Calculated properties

Task: estimate the r2SCAN+SOC result for the (100) BeHgS2 surface [Pna21, no. 33] (16.0 Å thick layer).
Answer: electron affinity (EA) 4.15 eV

Task: estimate the r2SCAN result for a (001) film of AuBiO2 (~12 Å thick, indexed on the ordered crystal's axes, outermost Bi replaced by As).
Answer: electron affinity (EA) 4.32 eV

Task: estimate the LDA result for a sheet of ordered InTe0.5Se0.5 [Cm, no. 8] (2 ML) (remark: doubtful).
Answer: electron affinity (EA) 4.20 eV

Q: What does r2SCAN give for the (11-20) Ga4N3P surface [R3m, no. 160] (8.3 Å thick layer)?
A: The electron affinity (EA) is 4.24 eV.